DFT results

Formula  Space group  Case  Theory  Remark  Result  observed
AlSCl  P21/m, No. 11  -  r2SCAN+D3(BJ)  -  lattice constant a 5.377 Å; lattice constant b 3.642 Å; lattice constant c 7.397 Å  -
low quartz (SiO2)  -  Li_Si, Li doping level: 4.17%  PBEsol  -  calculated widest gap near the Fermi level 4.953 eV; calculated gap between filled and empty levels 0.336 eV  undoped SiO2 (α-quartz, P3121): band gap = 8.9 eV
YSeF(11-20)  P63/mmc, No. 194  film 3.9 angstroms in thickness  HSE06  -  mean distance to the nearest neighbour 2.420 Å; distance between the film's outermost nuclei 2.658 Å; shortest distance between two atoms 2.172 Å  -
Mg2WRh3 intermetallic  P4/mmm, No. 123  Au_Rh (next to 8 Mg and 4 Rh), on 1 of 12 sublattice sites  r2SCAN+SOC  -  density of states within about 0.4 eV of the Fermi level 0.544 states/eV per atom  -
calcium ruthenium carbide (CaRu2C2)  I4/mmm, No. 139  (100) facet, film 5.7 angstroms in thickness  HISS+SOC  doubtful: it includes the strain energy of another functional's geometry  surface energy 1.45 J/m²  -
calcium magnesium phosphide (CaMgP)  I4/mmm, No. 139  -  PBEsol  -  lowest optical phonon at the zone centre (negative if imaginary) 140.1 cm⁻¹  -
Y3Co intermetallic  Pnma, No. 62  (001) facet, film 12.3 angstroms in thickness  HSE06  -  density of states within about 0.2 eV of the Fermi level 0.911 states/eV per atom  -
Al3RaBa2Si3H3  R3, No. 146  -  PET-MAD-S 1.6 (machine-learned potential)  -  formation energy -0.49 eV per atom  -